First-principles data

With optB88-vdW//rev-vdW-DF2, we obtain for Al(CH$_3$)$_2$Cl_ads on molybdenum (321) (remark: the same calculation in rev-vdW-DF2 missed its lab check on binding energies; some starts fell apart, so it may be short-lived) a free energy of adsorption with harmonic vibrational contributions at 200 °C and 10 Pa of -1.22 eV, a free energy of adsorption with harmonic vibrational contributions at 300 °C and 10 Pa of -0.92 eV and a free energy of adsorption with harmonic vibrational contributions at 400 °C and 10 Pa of -0.63 eV.

Calculations on surface-bound Al(N(CH$_3$)$_2$)Cl$_2$ on CoAl (110), Al/Co-terminated with RPBE//rev-vdW-DF2 (remark: the same calculation in rev-vdW-DF2 missed its lab check on binding energies; some starts fell apart, so it may be short-lived) yield a free energy of adsorption with harmonic vibrational contributions at 200 °C and 10 Pa of 0.48 eV, a free energy of adsorption with harmonic vibrational contributions at 300 °C and 10 Pa of 0.77 eV and a free energy of adsorption with harmonic vibrational contributions at 400 °C and 10 Pa of 1.05 eV.

Calculations on Cl(ads) as an atomic adsorbate on Al-terminated Al$_3$Ta(110) with rev-vdW-DF2 (remark: this method missed its lab check on binding energies) yield a free energy of adsorption with harmonic vibrational contributions at 200 °C and 10 Pa of -2.92 eV, a free energy of adsorption with harmonic vibrational contributions at 300 °C and 10 Pa of -2.72 eV and a free energy of adsorption with harmonic vibrational contributions at 400 °C and 10 Pa of -2.52 eV.

Calculations on Ir(hfac)(CO)2 adsorbed on Ir(111) (hfac: hexafluoroacetylacetonate) with optB88-vdW//rev-vdW-DF2 (remark: the same calculation in rev-vdW-DF2 missed its lab check on binding energies) yield a free energy of adsorption with harmonic vibrational contributions at 200 °C and 10 Pa of -1.34 eV, a free energy of adsorption with harmonic vibrational contributions at 300 °C and 10 Pa of -1.02 eV and a free energy of adsorption with harmonic vibrational contributions at 400 °C and 10 Pa of -0.70 eV.

With optB88-vdW//rev-vdW-DF2, we obtain for HN(CH$_3$)$_2$ adsorbed on the (111) facet of NiSi$_2$ with Si as the terminating layer (remark: the same calculation in rev-vdW-DF2 missed its lab check on binding energies) a free energy of adsorption with harmonic vibrational contributions at 200 °C and 10 Pa of 0.13 eV, a free energy of adsorption with harmonic vibrational contributions at 300 °C and 10 Pa of 0.38 eV and a free energy of adsorption with harmonic vibrational contributions at 400 °C and 10 Pa of 0.64 eV.

With optB88-vdW//rev-vdW-DF2, we obtain for CH$_3$CCH on Al/Rh-terminated RhAl(110) (remark: the same calculation in rev-vdW-DF2 missed its lab check on binding energies) a free energy of adsorption with harmonic vibrational contributions at 200 °C and 10 Pa of -0.89 eV, a free energy of adsorption with harmonic vibrational contributions at 300 °C and 10 Pa of -0.63 eV and a free energy of adsorption with harmonic vibrational contributions at 400 °C and 10 Pa of -0.36 eV.

With RPBE//rev-vdW-DF2, we obtain for adsorbed cyclic C(CCH$_2$)CHCHCHCH on the IrAl(110) surface exposing both Al and Ir (remark: the same calculation in rev-vdW-DF2 missed its lab check on binding energies) a free energy of adsorption with harmonic vibrational contributions at 200 °C and 10 Pa of 0.27 eV, a free energy of adsorption with harmonic vibrational contributions at 300 °C and 10 Pa of 0.59 eV and a free energy of adsorption with harmonic vibrational contributions at 400 °C and 10 Pa of 0.91 eV.

With rev-vdW-DF2, we obtain for AlHI$_2$ adsorbed on θ-CuAl$_2$(001) with Al termination (remark: this method missed its lab check on binding energies) a free energy of adsorption with harmonic vibrational contributions at 200 °C and 10 Pa of -0.66 eV, a free energy of adsorption with harmonic vibrational contributions at 300 °C and 10 Pa of -0.39 eV and a free energy of adsorption with harmonic vibrational contributions at 400 °C and 10 Pa of -0.13 eV.

With rev-vdW-DF2, we obtain for atomic I adsorbed on Si-terminated ZrSi2(021) (axes c < a < b) (remark: this method missed its lab check on binding energies) a free energy of adsorption with harmonic vibrational contributions at 200 °C and 10 Pa of -2.02 eV, a free energy of adsorption with harmonic vibrational contributions at 300 °C and 10 Pa of -1.81 eV and a free energy of adsorption with harmonic vibrational contributions at 400 °C and 10 Pa of -1.61 eV.

With optB88-vdW//rev-vdW-DF2, we obtain for CH2NCCH adsorbed on Ru(10-11) (remark: the same calculation in rev-vdW-DF2 missed its lab check on binding energies) a free energy of adsorption with harmonic vibrational contributions at 200 °C and 10 Pa of -2.89 eV, a free energy of adsorption with harmonic vibrational contributions at 300 °C and 10 Pa of -2.59 eV and a free energy of adsorption with harmonic vibrational contributions at 400 °C and 10 Pa of -2.28 eV.

Calculations on HBr adsorbed on Si-terminated NbSi2(10-12) with optB88-vdW//rev-vdW-DF2 (remark: the same calculation in rev-vdW-DF2 missed its lab check on binding energies) yield a free energy of adsorption with harmonic vibrational contributions at 200 °C and 10 Pa of 0.71 eV, a free energy of adsorption with harmonic vibrational contributions at 300 °C and 10 Pa of 0.92 eV and a free energy of adsorption with harmonic vibrational contributions at 400 °C and 10 Pa of 1.12 eV.

Calculations on CuF_ads on copper (111) with r²SCAN+rVV10//rev-vdW-DF2 (remark: the same calculation in rev-vdW-DF2 missed its lab check on binding energies) yield a free energy of adsorption with harmonic vibrational contributions at 200 °C and 10 Pa of -1.75 eV, a free energy of adsorption with harmonic vibrational contributions at 300 °C and 10 Pa of -1.52 eV and a free energy of adsorption with harmonic vibrational contributions at 400 °C and 10 Pa of -1.29 eV.

With r²SCAN+rVV10//rev-vdW-DF2, we obtain for CH$_3$Br/t-WSi$_2$(112) (Si-terminated) (remark: the same calculation in rev-vdW-DF2 missed its lab check on binding energies) a free energy of adsorption with harmonic vibrational contributions at 200 °C and 10 Pa of 0.57 eV, a free energy of adsorption with harmonic vibrational contributions at 300 °C and 10 Pa of 0.77 eV and a free energy of adsorption with harmonic vibrational contributions at 400 °C and 10 Pa of 0.98 eV.

With optB88-vdW//rev-vdW-DF2, we obtain for SiCl4 adsorbed on Ru/Si-terminated CsCl-type RuSi(110) (remark: the same calculation in rev-vdW-DF2 missed its lab check on binding energies) a free energy of adsorption with harmonic vibrational contributions at 200 °C and 10 Pa of 0.66 eV, a free energy of adsorption with harmonic vibrational contributions at 300 °C and 10 Pa of 0.89 eV and a free energy of adsorption with harmonic vibrational contributions at 400 °C and 10 Pa of 1.12 eV.

Calculations on HfBr$_3$ on Hf/N-terminated HfN(100) with optB88-vdW//rev-vdW-DF2 (remark: the same calculation in rev-vdW-DF2 missed its lab check on binding energies) yield a free energy of adsorption with harmonic vibrational contributions at 200 °C and 10 Pa of -2.89 eV, a free energy of adsorption with harmonic vibrational contributions at 300 °C and 10 Pa of -2.60 eV and a free energy of adsorption with harmonic vibrational contributions at 400 °C and 10 Pa of -2.32 eV.

With RPBE//rev-vdW-DF2, we obtain for C$_2$H$_4$ on Si-terminated hexagonal MoSi$_2$(10$\bar{1}$1) (remark: the same calculation in rev-vdW-DF2 missed its lab check on binding energies) a free energy of adsorption with harmonic vibrational contributions at 200 °C and 10 Pa of 0.38 eV, a free energy of adsorption with harmonic vibrational contributions at 300 °C and 10 Pa of 0.64 eV and a free energy of adsorption with harmonic vibrational contributions at 400 °C and 10 Pa of 0.89 eV.

Calculations on the cyclo[CH(SiH$_3$)CHCHCHCH] ring adsorbed on Si-terminated IrSi(011) (b < a < c setting) with optB88-vdW//rev-vdW-DF2 (remark: the same calculation in rev-vdW-DF2 missed its lab check on binding energies; some starts fell apart, so it may be short-lived) yield a free energy of adsorption with harmonic vibrational contributions at 200 °C and 10 Pa of -0.12 eV, a free energy of adsorption with harmonic vibrational contributions at 300 °C and 10 Pa of 0.18 eV and a free energy of adsorption with harmonic vibrational contributions at 400 °C and 10 Pa of 0.48 eV.

Calculations on SiHF3 adsorbed on Si/Ti-terminated C54-TiSi2(131) (axes a < b < c) with RPBE//rev-vdW-DF2 (remark: the same calculation in rev-vdW-DF2 missed its lab check on binding energies; some starts fell apart, so it may be short-lived) yield a free energy of adsorption with harmonic vibrational contributions at 200 °C and 10 Pa of 0.76 eV, a free energy of adsorption with harmonic vibrational contributions at 300 °C and 10 Pa of 1.01 eV and a free energy of adsorption with harmonic vibrational contributions at 400 °C and 10 Pa of 1.25 eV.

With optB88-vdW//rev-vdW-DF2, we obtain for Si3H8 adsorbed on Si-terminated TaSi2(10-12) (remark: the same calculation in rev-vdW-DF2 missed its lab check on binding energies; some starts fell apart, so it may be short-lived) a free energy of adsorption with harmonic vibrational contributions at 200 °C and 10 Pa of 0.36 eV, a free energy of adsorption with harmonic vibrational contributions at 300 °C and 10 Pa of 0.65 eV and a free energy of adsorption with harmonic vibrational contributions at 400 °C and 10 Pa of 0.93 eV.

With RPBE//rev-vdW-DF2, we obtain for AlCl3 adsorbed on Al-terminated RuAl(100) (remark: the same calculation in rev-vdW-DF2 missed its lab check on binding energies) a free energy of adsorption with harmonic vibrational contributions at 200 °C and 10 Pa of -0.37 eV, a free energy of adsorption with harmonic vibrational contributions at 300 °C and 10 Pa of -0.11 eV and a free energy of adsorption with harmonic vibrational contributions at 400 °C and 10 Pa of 0.15 eV.

With r²SCAN+rVV10//rev-vdW-DF2, we obtain for Al(CH3CH(CH2)CH3)2I adsorbed on Al/Sc-terminated Al3Sc(111) (remark: the same calculation in rev-vdW-DF2 missed its lab check on binding energies; an adsorbate has partly split; some starts fell apart, so it may be short-lived) a free energy of adsorption with harmonic vibrational contributions at 200 °C and 10 Pa of -0.65 eV, a free energy of adsorption with harmonic vibrational contributions at 300 °C and 10 Pa of -0.35 eV and a free energy of adsorption with harmonic vibrational contributions at 400 °C and 10 Pa of -0.05 eV.

With rev-vdW-DF2, we obtain for tmeda adsorbed on Co/Si-terminated CoSi(100) (tmeda: tetramethylethylenediamine) (remark: this method missed its lab check on binding energies) a free energy of adsorption with harmonic vibrational contributions at 200 °C and 10 Pa of -0.42 eV, a free energy of adsorption with harmonic vibrational contributions at 300 °C and 10 Pa of -0.11 eV and a free energy of adsorption with harmonic vibrational contributions at 400 °C and 10 Pa of 0.20 eV.

Calculations on SiF3CH3 adsorbed on Ni-terminated δ-Ni2Si(100) (axes b < a < c) with rev-vdW-DF2 (remark: this method missed its lab check on binding energies) yield a free energy of adsorption with harmonic vibrational contributions at 200 °C and 10 Pa of 0.74 eV, a free energy of adsorption with harmonic vibrational contributions at 300 °C and 10 Pa of 0.97 eV and a free energy of adsorption with harmonic vibrational contributions at 400 °C and 10 Pa of 1.19 eV.

Calculations on C$_2$H$_4$ adsorbed at the (011) face of PtSi with Si termination (axis convention b < a < c) with optB88-vdW//rev-vdW-DF2 (remark: the same calculation in rev-vdW-DF2 missed its lab check on binding energies) yield a free energy of adsorption with harmonic vibrational contributions at 200 °C and 10 Pa of -0.48 eV, a free energy of adsorption with harmonic vibrational contributions at 300 °C and 10 Pa of -0.22 eV and a free energy of adsorption with harmonic vibrational contributions at 400 °C and 10 Pa of 0.04 eV.

With r²SCAN+rVV10//rev-vdW-DF2, we obtain for SiCl$_4$ adsorbed on the Si-terminated HfSi(210) surface (b < c < a) (remark: the same calculation in rev-vdW-DF2 missed its lab check on binding energies) a free energy of adsorption with harmonic vibrational contributions at 200 °C and 10 Pa of 0.51 eV, a free energy of adsorption with harmonic vibrational contributions at 300 °C and 10 Pa of 0.74 eV and a free energy of adsorption with harmonic vibrational contributions at 400 °C and 10 Pa of 0.97 eV.

With rev-vdW-DF2, we obtain for Rh(acac)(cod) adsorbed on Rh(111) (acac: acetylacetonate, cod: 1,5-cyclooctadiene) (remark: this method missed its lab check on binding energies) a free energy of adsorption with harmonic vibrational contributions at 200 °C and 10 Pa of -1.15 eV, a free energy of adsorption with harmonic vibrational contributions at 300 °C and 10 Pa of -0.82 eV and a free energy of adsorption with harmonic vibrational contributions at 400 °C and 10 Pa of -0.49 eV.

With r²SCAN+rVV10//rev-vdW-DF2, we obtain for an AlClF$_2$ adsorbate on γ-phase TiAl(110) with Al termination (remark: the same calculation in rev-vdW-DF2 missed its lab check on binding energies; the slab's lower magnetic state isn't used) a free energy of adsorption with harmonic vibrational contributions at 200 °C and 10 Pa of -1.16 eV, a free energy of adsorption with harmonic vibrational contributions at 300 °C and 10 Pa of -0.90 eV and a free energy of adsorption with harmonic vibrational contributions at 400 °C and 10 Pa of -0.64 eV.

Calculations on AlH$_2$Cl_ads on tungsten (110) with r²SCAN+rVV10//rev-vdW-DF2 (remark: the same calculation in rev-vdW-DF2 missed its lab check on binding energies; some starts fell apart, so it may be short-lived) yield a free energy of adsorption with harmonic vibrational contributions at 200 °C and 10 Pa of -2.60 eV, a free energy of adsorption with harmonic vibrational contributions at 300 °C and 10 Pa of -2.35 eV and a free energy of adsorption with harmonic vibrational contributions at 400 °C and 10 Pa of -2.11 eV.

With RPBE//rev-vdW-DF2, we obtain for AlHI2 adsorbed on Al/Ni-terminated NiAl(110) (remark: the same calculation in rev-vdW-DF2 missed its lab check on binding energies) a free energy of adsorption with harmonic vibrational contributions at 200 °C and 10 Pa of 0.09 eV, a free energy of adsorption with harmonic vibrational contributions at 300 °C and 10 Pa of 0.36 eV and a free energy of adsorption with harmonic vibrational contributions at 400 °C and 10 Pa of 0.63 eV.

With r²SCAN+rVV10//rev-vdW-DF2, we obtain for CH$_3$CH(CH$_3$)OH_ads on nickel (111) (remark: the same calculation in rev-vdW-DF2 missed its lab check on binding energies) a free energy of adsorption with harmonic vibrational contributions at 200 °C and 10 Pa of 0.33 eV, a free energy of adsorption with harmonic vibrational contributions at 300 °C and 10 Pa of 0.58 eV and a free energy of adsorption with harmonic vibrational contributions at 400 °C and 10 Pa of 0.82 eV.

With r²SCAN+rVV10//rev-vdW-DF2, we obtain for SiH$_3$CH$_2$CHCH$_2$(ads) on the mixed Ni–Si termination of NiSi(010) (unit cell edges b < a < c) (remark: the same calculation in rev-vdW-DF2 missed its lab check on binding energies) a free energy of adsorption with harmonic vibrational contributions at 200 °C and 10 Pa of -1.67 eV, a free energy of adsorption with harmonic vibrational contributions at 300 °C and 10 Pa of -1.35 eV and a free energy of adsorption with harmonic vibrational contributions at 400 °C and 10 Pa of -1.03 eV.

Calculations on Al(CH$_3$)$_2$I adsorbed on the (110) facet of Al$_3$Ti with Al as the terminating layer with optB88-vdW//rev-vdW-DF2 (remark: the same calculation in rev-vdW-DF2 missed its lab check on binding energies; an adsorbate has partly split; some starts fell apart, so it may be short-lived) yield a free energy of adsorption with harmonic vibrational contributions at 200 °C and 10 Pa of 0.07 eV, a free energy of adsorption with harmonic vibrational contributions at 300 °C and 10 Pa of 0.35 eV and a free energy of adsorption with harmonic vibrational contributions at 400 °C and 10 Pa of 0.62 eV.